ordered Si₀.₅Ge₀.₅ [Pmc2₁, #26], neutral V_{Si} defect (next to 2 Ge and 2 Si), in the germanium-rich limit, using a cell of 24 atoms by SevenNet-l3i5 (machine-learned potential) => E_form 1.7 eV
Mo4Te3S5 [P1], neutral Te-on-S antisite (site 5 of 5), 24-atom cell, from the pure elements by PET-MAD-S 1.6+D3(BJ) (machine-learned potential) => E_form 1.2 eV
Na₃AlGeSe [Cc, #9], neutral V_{Na} defect (6-fold site), 24-atom host supercell, chemical potentials taken from the elemental phases by MACE-MPA-0 (machine-learned potential) => E_form 0.5 eV
Pt2SSe3 [P3m1], neutral Se-on-S antisite, 24-atom cell, from the pure elements by optB88-vdW (remark: doubtful: it includes the strain energy of another functional's geometry) => E_form 0.5 eV
ordered Zr₀.₅Ti₀.₅N [R-3m, #166], neutral V_{N} defect (next to 3 Ti and 3 Zr), 32-atom host supercell, chemical potentials taken from the elemental phases by PET-OMat-S (machine-learned potential) => E_form 2.9 eV
ordered Ge₀.₅Sn₂.₅N₄ [F-43m, #216], neutral Ge_{Sn} defect (4-fold site), 28-atom host supercell, chemical potentials taken from the elemental phases by LAK (remark: doubtful: it includes the strain energy of another functional's geometry) => E_form 0.1 eV
CaMg2Bi2 [P-3m1], neutral H interstitial, 30-atom cell, from the pure elements by SevenNet-l3i5 (machine-learned potential) => E_form 0.5 eV
WMoSTe₃ [P3m1, #156], neutral V_{Te} defect (site 3 of 3), 24-atom host supercell, chemical potentials taken from the elemental phases by SevenNet-l3i5 (machine-learned potential) (remark: doubtful: it includes the strain energy of another functional's geometry) => E_form 1.5 eV
TiSiGe [P2/c], neutral Si vacancy, 24-atom cell, from the pure elements by PBEsol => E_form 2.4 eV
ordered Sn₀.₅Ge₀.₅Se [Pmc2₁, #26], neutral Geᵢ defect, 32-atom host supercell, chemical potentials taken from the elemental phases by SCAN (remark: doubtful: it includes the strain energy of another functional's geometry) => E_form 2.1 eV
CuZnO₂ [P3m1, #156], neutral Zn_{Cu} defect (site 3 of 3), 48-atom host supercell, chemical potentials taken from the elemental phases by PBEsol => E_form -1.9 eV
ordered WS₁.₅Te₀.₅ [P3m1, #156], neutral V_{Te} defect, 24-atom host supercell, chemical potentials taken from the elemental phases by PBE+D3(BJ) => E_form 1.6 eV
TiRu3O8 [R-3], neutral O vacancy (next to 3 Ru), 24-atom cell, from the pure elements by LDA (remark: doubtful: it includes the strain energy of another functional's geometry) => E_form 4.5 eV
LiHg₃ [P6₃/mmc, #194], neutral Hg_{Li} defect, in the mercury-rich limit, using a cell of 24 atoms by r2SCAN+D3(BJ) (remark: doubtful: it includes the strain energy of another functional's geometry) => E_form 0.2 eV
Mg2Sc [P63/mmc], neutral Sc vacancy, 24-atom cell, Mg-rich by optB88-vdW (remark: doubtful: it includes the strain energy of another functional's geometry) => E_form 1.6 eV
HgS (mercury sulfide) [P6₃mc, #186], neutral V_{Hg} defect (site 3 of 3), in the sulfur-rich limit, using a cell of 36 atoms by r2SCAN+D3(BJ)-ATM (remark: doubtful: it includes the strain energy of another functional's geometry) => E_form 2.4 eV
C40 chromium disilicide, neutral Si_{Cr} defect, in the chromium-rich limit, using a cell of 27 atoms by PBE => E_form 5.2 eV
Ga4AlAs5 [R3m], neutral As vacancy (site 2 of 5), 30-atom cell, from the pure elements by PBEsol => E_form 3.1 eV
ordered Ge₀.₅Si₂.₅N₄ [Pm, #6], neutral V_{Si} defect (site 4 of 5), 28-atom host supercell, chemical potentials taken from the elemental phases by PBEsol (remark: doubtful) => E_form 11.7 eV
α-Si3N4 [P31c], neutral N vacancy (site 3 of 4), 28-atom cell, N-rich by LDA (remark: doubtful: it includes the strain energy of another functional's geometry) => E_form 6.2 eV
Ge₃C [P2/m, #10], neutral Cᵢ defect, in the germanium-rich limit, using a cell of 32 atoms by PBE => E_form -1.1 eV
TiSiN₂O [Cc, #9], neutral V_{N} defect (next to 2 Si and 1 Ti), 30-atom host supercell, chemical potentials taken from the elemental phases by SevenNet-0+D3(BJ) (machine-learned potential) => E_form 4.4 eV
GeSi₂N₄ [Pm, #6], neutral V_{Si} defect (site 1 of 4), 28-atom host supercell, chemical potentials taken from the elemental phases by r2SCAN (remark: doubtful: it includes the strain energy of another functional's geometry) => E_form 11.8 eV
Te2Se7 [P1], neutral Se vacancy (site 5 of 7), 36-atom cell, Te-rich by PBE+D3 => E_form 1.2 eV